DFT results

formula & symmetry & case & theory & remark & result \\
\hline
AgCu$_{3}$ & P4/nmm & - & EAM (force field) & - & G$_{Hill}$ 46.31 GPa; Young's modulus E in the Hill approximation 125.1 GPa; C11 227.6 GPa; C12 85.72 GPa; C13 123.7 GPa; C33 149.6 GPa \\
Rh$_{5}$SiZn$_{4}$ & P4/mmm & (101) slab, slab thickness = 11.6 Å & r²SCAN & - & mean nearest-neighbor separation 2.487 angstrom; height difference between the highest and lowest nuclei in the film 10.86 angstrom; closest atom–atom distance 2.298 angstrom \\
Al$_{7}$Cu & P4/mmm & $\mathrm{Cu_{Al}}$[0] center (site 4 of 4), 32-atom host supercell, Al-rich regime & rev-vdW-DF2 & doubtful: it includes the strain energy of another functional's geometry & E$_{f}$ -0.22 eV \\
Ga$_{2}$In$_{2}$Mg$_{7}$ & C2/m & - & r²SCAN & - & density of states within about 0.4 eV of the Fermi energy 0.334 states/eV per atom \\